DFT results

r2SCAN+rVV10 predicts that Ag₂ReI₆ (R3̄) has a stabilisation energy of non-collinear magnetic order with respect to the lowest-energy collinear order of 1.4 meV per magnetic atom, an energy lowering due to spin noncollinearity with the structure frozen of 1.4 meV per magnetic atom, an energy lowering from the most stable planar or collinear to a non-coplanar spin structure of 0.0 meV per magnetic atom, an E(trial's own order) − E(lowest order found, collinear or not) of 1.4 meV per magnetic atom, an angle between the nearest non-collinear spins of 120 degrees and a net moment per magnetic atom from an unconstrained noncollinear calculation of 0.00 μ_B.